{"formula": "MgYSc2O", "sg": "P4/mmm", "case": "neutral Mg-on-Y antisite, 30-atom cell, from the pure elements", "xc": "LDA", "remark": "doubtful: it includes the strain energy of another functional's geometry", "defect formation energy [eV]": 1.29}
{"formula": "Mg2Fe3P", "sg": "R-3m", "case": "neutral Fe vacancy defect (v_{Fe}), 24-atom cell, from the pure elements", "xc": "GGA-PBEsol", "remark": "not the ground state", "defect formation energy [eV]": 1.30}
{"formula": "CdZn5S5Se", "sg": "R3", "case": "neutral Cu interstitial defect (Cu_{i}), 24-atom cell, from the pure elements", "xc": "AM05", "remark": "doubtful: it includes the strain energy of another functional's geometry", "defect formation energy [eV]": 2.85}
{"formula": "Ti2SiN", "sg": "P63/mmc", "case": "neutral Ti vacancy defect (v_{Ti}), 32-atom cell, from the pure elements", "xc": "GGA-PBEsol", "defect formation energy [eV]": 3.38}
{"formula": "La3Cu", "sg": "Imm2", "case": "neutral Cu vacancy defect (v_{Cu}), 36-atom cell, La-rich", "xc": "GGA-PBEsol", "defect formation energy [eV]": 0.53}
{"formula": "Mg2Pt9Sn", "sg": "P4/mmm", "case": "neutral Pt vacancy (site 3 of 4), 24-atom cell, from the pure elements", "xc": "LDA", "remark": "doubtful: it includes the strain energy of another functional's geometry", "defect formation energy [eV]": 2.36}
{"formula": "tetragonal YOCl", "case": "neutral Y vacancy defect (v_{Y}), 24-atom cell, from the pure elements", "xc": "PET-OMat-S (machine-learned potential)", "defect formation energy [eV]": 13.06}
{"formula": "PtSiSb", "sg": "Pbca", "case": "neutral Si vacancy defect (v_{Si}), 24-atom cell, from the pure elements", "xc": "HSE", "remark": "doubtful: it includes the strain energy of another functional's geometry", "defect formation energy [eV]": 2.42}
{"formula": "Ta2VFe3", "sg": "P63/mmc", "case": "neutral Ta vacancy, 36-atom cell, from the pure elements", "xc": "r²SCAN", "remark": "doubtful", "defect formation energy [eV]": 4.08}
{"formula": "Ba4Ca3Mg", "sg": "P4/mmm", "case": "neutral Ca vacancy defect (v_{Ca}) (12-fold site), 32-atom cell, from the pure elements", "xc": "MACE-MPA-0 (machine-learned potential)", "remark": "doubtful: it relaxed to a cell whose proportions differ from the given one's by over 8%", "defect formation energy [eV]": 0.68}
{"formula": "Ni2CuAl3", "sg": "P21/m", "case": "neutral Cu vacancy, 24-atom cell, from the pure elements", "xc": "GGA-PBEsol", "defect formation energy [eV]": 0.35}
{"formula": "Au5Ag7", "sg": "Pmm2", "case": "neutral Ag vacancy (site 2 of 5), 36-atom cell, Ag-rich", "xc": "HSE", "remark": "doubtful: it includes the strain energy of another functional's geometry", "defect formation energy [eV]": 0.94}
{"formula": "Au5Cu7", "sg": "C2/m", "case": "neutral Cu vacancy defect (v_{Cu}) (site 3 of 4), 36-atom cell, Cu-rich", "xc": "r²SCAN", "defect formation energy [eV]": 0.80}
{"formula": "HfTiMo2N2", "sg": "Pm", "case": "neutral Mo-on-Hf antisite (Mo_{Hf}), 24-atom cell, from the pure elements", "xc": "r²SCAN", "defect formation energy [eV]": 1.80}
{"formula": "ScSbSeTe2", "sg": "P1", "case": "neutral Te-on-Sb antisite (Te_{Sb}) (site 2 of 3), 30-atom cell, from the pure elements", "xc": "r²SCAN+D3(BJ)", "defect formation energy [eV]": 1.12}
{"formula": "In3GaPSb3", "sg": "R3m", "case": "neutral native Ga interstitial (Ga_{i}), 32-atom cell, from the pure elements", "xc": "GGA-PBEsol", "defect formation energy [eV]": 1.17}